TiMo2NbC2 (Pm); MACE-MPA-0 (machine-learned potential); enthalpy of formation -0.41 eV atom⁻¹
ZrSi (Fm-3m); r2SCAN; enthalpy of formation -0.75 eV atom⁻¹ [experimental value: ZrSi (FeB type, Pnma): formation enthalpy = -37 kcal/mol (298 K)]
K2CuAuO4 (Amm2); MACE-MPA-0+D3(BJ) (machine-learned potential); enthalpy of formation -1.03 eV atom⁻¹
Ti2CuAl (P4/mmm); SOGGA11; enthalpy of formation -0.23 eV atom⁻¹
Li2ZrO3 (Cmmm); r2SCAN; enthalpy of formation -2.96 eV atom⁻¹ [experimental value: Li2ZrO3 (C2/c): formation enthalpy = -1757.3 kJ/mol (298 K)]
InGa2AlAs4 (Cm); PBEsol; enthalpy of formation -0.30 eV atom⁻¹
InSbO3 (R3m); LAK; enthalpy of formation -1.73 eV atom⁻¹
CaSnPb3S5 (Imm2); PBEsol; enthalpy of formation -0.86 eV atom⁻¹
Y2C electride (R-3m); HSE06 (remark: doubtful: it includes the strain energy of another functional's geometry); enthalpy of formation -0.43 eV atom⁻¹
CdHg2ZnTeS3 (Cm); LDA (remark: doubtful: it includes the strain energy of another functional's geometry); enthalpy of formation -0.39 eV atom⁻¹
Cd3Zn2SeSTe3 (Cm); HSE06; enthalpy of formation -0.65 eV atom⁻¹
Pb2ZnSeS2 (C2/c); MACE-MPA-0 (machine-learned potential); enthalpy of formation -0.47 eV atom⁻¹
RhPtAl2 (Fm-3m); HSE06 (remark: doubtful: it includes the strain energy of another functional's geometry); enthalpy of formation -1.18 eV atom⁻¹
NaLiTe (F-43m); PET-MAD-S 1.6 (machine-learned potential); enthalpy of formation -1.13 eV atom⁻¹
InGa2BAs4 (Pm); MACE-MPA-0 (machine-learned potential); enthalpy of formation -0.06 eV atom⁻¹
In2GaAs3 (Imm2); PET-OMAD-S (machine-learned potential); enthalpy of formation -0.23 eV atom⁻¹
In7P5As2 (R3m); PBEsol; enthalpy of formation -0.20 eV atom⁻¹
Au2B (P63/mmc); HSE06; enthalpy of formation 0.57 eV atom⁻¹
BaInGe (C2/m); r2SCAN+D3(BJ) (remark: doubtful: it includes the strain energy of another functional's geometry); enthalpy of formation -0.65 eV atom⁻¹
RbNaCdS2 (I-4m2); r2SCAN; enthalpy of formation -1.12 eV atom⁻¹
Ga3AlAs4 (Pm); r2SCAN; enthalpy of formation -0.49 eV atom⁻¹
LiLuNiSn (F-43m); PBEsol; enthalpy of formation -0.61 eV atom⁻¹
ZnSc2SnN4 (I-4); r2SCAN+D3(BJ) (remark: doubtful: it includes the strain energy of another functional's geometry); enthalpy of formation -1.00 eV atom⁻¹
Zr2Ti4CuAgN2 (I4/mmm); r2SCAN+D3(BJ)+SOC; enthalpy of formation -0.87 eV atom⁻¹